* ScAgCd2 (No. 225): PBEsol formation enthalpy -0.25 eV atom⁻¹
* BeCdGeTe4 (No. 82): mBEEF formation enthalpy -0.30 eV atom⁻¹
* W2Ge3 (No. 139): r2SCAN+SOC formation enthalpy 0.32 eV atom⁻¹
* Ag3InGa2O6 (No. 12): MACE-MPA-0 (machine-learned potential) formation enthalpy -1.30 eV atom⁻¹
* SrLi4P2 (No. 166): r2SCAN+D3(BJ) formation enthalpy -1.00 eV atom⁻¹
* FeNiCu2 (No. 119): HSE06 formation enthalpy 0.03 eV atom⁻¹
* InSbO4 (indium antimonate) (No. 14): r2SCAN+D3(BJ) formation enthalpy -1.77 eV atom⁻¹
* Ba2MgO3 (No. 164): PBEsol+D3(BJ) formation enthalpy -2.66 eV atom⁻¹
* Au2CuVTe4 (No. 111): HSE06 formation enthalpy -0.28 eV atom⁻¹
* In2Al3N4Sb (No. 8): r2SCAN formation enthalpy -0.57 eV atom⁻¹
* Sc2TiN (No. 71): HSE06 formation enthalpy -1.03 eV atom⁻¹
* W2Ti2Si3Ge (Pm): WC (remark: doubtful: it includes the strain energy of another functional's geometry) formation enthalpy -0.28 eV atom⁻¹